[DFT (LDA)] C8H14O6Te2 (P-1): mean electron effective mass = 1.71 m_e